At the r²SCAN with spin–orbit coupling level, holes in I2 Pd1 Te1 (space group P-1) (remark: The undoped crystal's own electrons and holes change the coefficient by 10 μV/K or more up to 10¹⁸ per cm³ at 300 K, up to 10²⁰ at 600 K and up to 10²⁰ at 900 K, and the second set's often at heavier doping and lower temperature too. Those values, of which some even have their sign reversed, hang on the gap, and on giving electrons and holes the same relaxation time. r2SCAN usually makes a gap too narrow. HSE06 gives these bands a gap of 0.49 eV) shows a peak relaxation-time-normalized power factor at 300 K with S at least 100 μV K⁻¹ in absolute value of 5.6 ×10¹⁰ W/(m K² s).

According to r2SCAN, ZrRuIrGa (space group F-43m) has a root-mean-square displacement of Zr along one axis at 0 K of 0.032 angstrom, a root-mean-square displacement of Ru along one axis at 0 K of 0.032 angstrom, a root-mean-square displacement of Ir along one axis at 0 K of 0.028 angstrom and a root-mean-square displacement of Ga along one axis at 0 K of 0.039 angstrom.